Simulation summary

unsupported 6-cation-layer (001) slab cleaved from ferroelectric o-ZrO2 (Pca21), polar axis c, positive face has 1 O swapped out for N and negative face gains an equal number of H⁺ per 27 Å² cell
functional: LDA on r2SCAN+rVV10 geometries
remark: not checked against measurements; rough, as the bare film leaves this phase
energy change from the bare film (per pair of charges put on the faces, taking up NH3 and giving off H2O, negative if favorable): 2.154 eV

unsupported 6-cation-layer (100) slab cleaved from ferroelectric o-Hf0.5Zr0.5O2 (Pca21), [001] polar axis, Hf and Zr on alternating atomic planes, HF adsorbed on both surfaces at 1 per 26 Å² each
functional: HSE06 on r2SCAN+rVV10 geometries
remark: not checked against measurements; the bare film is only metastable
energy change from the bare film (per HF taken up, negative if favorable): -2.173 eV